Computed values

[harmonic transition-state theory on optB88-vdW//rev-vdW-DF2] elementary step HI(ads) + O(ads) → OH(ads) + I(ads) on Cu(111) (remark: the same calculation in rev-vdW-DF2 missed its lab check on barriers; probably too high; no saddle, as the path falls straight to the products): log10 of the forward rate constant in s⁻¹ (200 °C, per site at unit coverages) = 13.0, log10 of the forward rate constant in s⁻¹ (300 °C, per site at unit coverages) = 13.1, log10 of the forward rate constant in s⁻¹ (400 °C, per site at unit coverages) = 13.1
[HSE06 on r2SCAN geometries] a-GaZnO (Ga:Zn = 2:1), O atom (bonded to 2 Ga and 1 Zn; 2.96 Å from the defect) at an O vacancy holding one H (charge +1; as H on metal; the missing O was bonded to 3 Ga; nearest metals Ga at 1.8 Å, Ga at 1.9 Å, Ga at 2.9 Å, Ga at 3.5 Å and Zn at 3.5 Å) (remark: such values missed their lab check; a learned potential made the glass): quadrupole coupling C_Q of ¹⁷O = -4.99 MHz
[r2SCAN+rVV10] β-Si₃N₄(0001) surface with NH₂ and NH densities of 6.0 and 6.0 per nm², after 0.7 HF per nm² were adsorbed, cell area 1.50 nm²: shift of the vacuum level from the unmodified surface (against the potential deep in the slab) = 0.26 eV
[rev-vdW-DF2] SiH2(NEt2)2 adsorbed on bare TiN(111), ending in Ti, adsorbed without dissociation, 0.68/nm² (remark: the same calculation in r2SCAN+rVV10 missed its lab check; at best metastable, as a reacted form is lower in r2SCAN+rVV10): adsorption energy (negative if bound) = -3.32 eV